Simulation summary

r2SCAN with HSE06 band edges gives a largely disordered MoPb gate electrode on a-HfO2, with 4.5 interfacial O atoms per nm² (remark: a learned potential made the glass; doubtful) a p-type SBH of 3.377 eV.
r2SCAN+rVV10 with HSE06 band edges predicts that Fm-3m ZrO2(111) on R-3m GeSb2Te4(0001) has a barrier height for holes going from ZrO2 to GeSb2Te4 of -2.92 eV.
r2SCAN with HSE06 band edges gives ScSi on top of InAs(100) (remark: this method failed a lab check: a barrier's change between two contacts on one III–V crystal; this method failed a lab check: a barrier's change between two nitrides or other such compounds on Si or Ge) an n-type SBH of -0.46 eV and a p-type SBH of 0.71 eV.
r2SCAN with HSE06 band edges predicts that Cu2Sb on GaN(0001) (remark: this method failed its lab check) has an n-type SBH of 0.90 eV and a p-type SBH of 2.25 eV.